| formula | space group | case | functional | remark | result |
|---|---|---|---|---|---|
| ordered Sr0.05Ca0.95 | No. 123 | (001) slab, terminated by 2 Ca over 2 Ca, 2 Ca, 2 Ca, 2 Ca, 2 Ca, 2 Ca, 2 Ca and 2 Ca | r²SCAN | - | electron work function 2.79 eV |
| NbAsSe5 | No. 11 | - | r2SCAN+rVV10 | - | energy cost of exfoliation per unit area (ΔE_exf) 25.6 meV Å⁻²; E_exfoliation 71 meV atom⁻¹; monolayer DOS at E_F 0.39 per eV per atom; monolayer WF 4.77 eV; monolayer thickness between outermost atomic centers 7.62 Å |
| ZnO | - | Li migration by the interstitial mechanism, wurtzite, charge +1 | CCSD(T) embedded in RPA+ | this method missed its lab check | [0 0 1] migration barrier 0.68 eV |
| 4H-silicon carbide | - | boron at the silicon position | HSE | at or just beyond a band edge in HSE06 | (1+/0) thermodynamic transition level above the valence band edge -0.08 eV; (1+/0) thermodynamic transition level below the conduction band edge 3.22 eV |
| Sr3Ge2B6O16 | No. 2 | (010) slab, terminated by Sr over O | r²SCAN | - | energy of occupied surface states above the valence band maximum 0.57 eV; empty surface state depth below E_C 0.49 eV; directionally averaged tensile surface stress -0.9 N/m |
| SrTeO3 | P21/c | - | r²SCAN | - | d_NN(Te–O) 1.86 Å; d_NN(Sr–O) 2.53 Å |
| Bi4SiSe7 | No. 164 | bismuth monovacancy, 2d site at (1/3, 2/3, 0.15), at the chemical potential limit minimizing the defect formation energy | r2SCAN+rVV10 with HSE06 band edges | further charges may be stable; By its imaginary polar vibration the perfect crystal would distort at 0 K, and these numbers are for the undistorted form | defect formation energy at mid-gap 0.58 eV |
| MgGeN2 (magnesium germanium nitride) | No. 122 | antisite germanium on the nitrogen sublattice | r2SCAN with HSE06 band edges | - | number of unpaired spins in charge state +3 0.00; number of unpaired spins in charge state 0 1; number of unpaired spins in charge state -1 0.00 |
| GeSiO4 | P3121 | (01-11) surface, ending in half a plane of GeO2 over GeO2 and Si | r²SCAN | - | energy of occupied surface states above the valence band maximum 0.67 eV; empty surface state depth below E_C 0.24 eV; directionally averaged tensile surface stress 0.8 N/m |
| IrPTe | No. 61 | - | r²SCAN | - | d_NN(Ir–P) 2.37 Å; d_NN(P–Te) 2.54 Å |
| Ba3Sc2HfO9 | P-3m1 | (10-10) surface, ending in half a plane of O over BaScO, 2 O and BaHfO | r²SCAN | - | electron work function 5.20 eV |
| barium magnesium phosphide (BaMg2P2) | No. 164 | barium monovacancy, in the growth environment that most promotes this defect | r2SCAN+rVV10 with HSE06 band edges | - | defect formation energy at mid-gap 1.83 eV |
| indium iridium oxide (In2IrO6) | No. 136 | (100) slab, terminated by O over 2 O, from the bulk band edges | r²SCAN | - | ionization potential (IP) 7.05 eV |
| ordered Hf0.5Zr0.5O2 | No. 7 | aluminum–titanium defect pair (Al_Zr–Ti_Hf), ordered arrangement of the alloy atoms | HSE | the host may rearrange around Al_Zr–Ti_Hf(+1); the host may rearrange around Al_Zr–Ti_Hf(+2) | (2+/1+) thermodynamic transition level above the valence band edge 0.44 eV; (2+/1+) thermodynamic transition level below the conduction band edge 5.14 eV |
| silicon-I | - | germanium–nitrogen defect pair (Ge_Si–N_Si) | HSE | - | (1+/0) thermodynamic transition level above the valence band edge 0.33 eV; (1+/0) thermodynamic transition level below the conduction band edge 0.81 eV; (0/1−) thermodynamic transition level above the valence band edge 0.88 eV; (0/1−) thermodynamic transition level below the conduction band edge 0.26 eV |
| potassium mercury platinum chloride (K2Hg2PtCl8) | No. 12 | - | r2SCAN+rVV10 | - | d_NN(Pt–Cl) 2.31 Å; d_NN(Hg–Cl) 2.34 Å; d_NN(K–Cl) 3.25 Å |
| aluminum telluride (Al2Te5) | No. 12 | tellurium monovacancy, lattice site 4i, frac. coords [0.41, 0, 0.12] | r2SCAN+rVV10 with HSE06 band edges | further charges may be stable | (0/1−) thermodynamic transition level above the valence band edge 0.88 eV; (0/1−) thermodynamic transition level below the conduction band edge 0.54 eV; (1−/2−) thermodynamic transition level above the valence band edge 0.99 eV; (1−/2−) thermodynamic transition level below the conduction band edge 0.44 eV |
| BeCdGe2P4 | I-4 | (001) surface, ending in half a plane of P over CdGe, from the bulk band edges | r²SCAN | - | ionization potential (IP) 5.50 eV |
| epsilon-silver vanadium oxide | - | carbon at the oxygen position, lattice site 4i, frac. coords [0.32, 0, 0.36] | r2SCAN with HSE06 band edges | further charges may be stable | number of unpaired spins in charge state +4 0.00; number of unpaired spins in charge state +3 1 |
| Sr2CaO3 | P-3m1 | (10-11) surface, ending in half a plane of Sr over O and Ca, from the bulk band edges | r²SCAN | - | electron affinity (EA) -0.37 eV |
| Zn2GaPN4 | No. 82 | antisite nitrogen on the gallium sublattice | HSE | - | (1−/2−) thermodynamic transition level above the valence band edge 3.64 eV; (1−/2−) thermodynamic transition level below the conduction band edge 0.24 eV |
| YCuSe2 | C2/m | (001) surface, ending in Se over Y | r²SCAN | - | calculated surface band gap 1.41 eV |
| NaP | P212121 | Na vacancy, site 4a at 0.16 0.33 0.78, in the growth that favours it most | r2SCAN with HSE06 band edges | - | formation energy at the VBM for charge state 0 1.07 eV; formation energy at the VBM for charge state -1 1.13 eV |
| LaZrNi2Ge2 | P-3m1 | (10-11) surface, ending in half a plane of Zr over Ni | r²SCAN | - | surface energy 1.56 J m⁻² |
| Sr5Al9 | R-3m | (10-11) surface, ending in half a plane of Sr over Sr and Al | r²SCAN | - | Δz of surface Sr (positive away from the slab center) -0.30 Å |
| barium tin sulfide (BaSn2S5) | No. 56 | neutral tin monovacancy, under tin-rich conditions | r2SCAN+rVV10 | - | formation energy 3.23 eV |
| MoO2Cl2 (molybdenum dichloride dioxide) | No. 25 | - | r2SCAN+rVV10 | - | atomic volume 23.7 Å^3/atom |
| potassium indium bromide (KInBr3) | No. 147 | excess electron self-trapped as a small polaron | r2SCAN+rVV10 | - | E_ST 0.42 eV; level depth from the CBM (E_CBM − E) 1.26 eV; lattice distortion energy 0.84 eV; activation energy for hopping 0.18 eV |
| wurtzite aluminum nitride | No. 186 | cobalt at the aluminum position | HSE | - | photoluminescence linewidth at room temperature for recombination of a conduction-band electron with the defect in charge state 0 0.59 eV |
| strontium yttrium fluoride (SrY2F8) | No. 12 | neutral fluorine monovacancy, F-rich chemical potentials, position 8j, (x, y, z) = (0.19, 0.14, 0.57) | r²SCAN | - | formation energy 6.86 eV |
| alpha-SrSiO3 | C2/c | Al on Si's site, site 8f at 0.12 0.46 0.25 | r2SCAN with HSE06 band edges | further charges may be stable | photoluminescence linewidth at room temperature for recombination of a conduction-band electron with the defect in charge state 0 0.75 eV |
| copper magnesium titanium sulfide (Cu2MgTiS4) | No. 121 | hydrogen interstitial | r2SCAN with HSE06 band edges | - | 0–0 transition energy for hole capture starting from charge state -1 1.15 eV; Franck–Condon relaxation energy on hole trapping by the -1 charge state 0.21 eV; emission peak energy for radiative hole capture in charge state -1 0.94 eV; 300 K emission peak width (FWHM) for capture of a VBM hole by the -1 charge state 0.32 eV |